Calculated properties

Crystal, System, Functional, Remark, Most stable defect charge state at the valence-band edge of 4H-SiC [e], "q(E_F = E_C), 4H-SiC [e]"
missing Si atom near the SiO2/4H-SiC(1-100) interface, "0.2 Å deep in the 4H-SiC at interface 2, bonded to 3 C atoms and 1 O atoms", hybrid DFT (HSE06), one site in one model; shallow levels aren't counted; the defect moves or rebonds away from this site, 2, -2